First-principles data

ordered InSb0.5As0.5 (space group P-4m2)
functional: PBE
B0: 42 GPa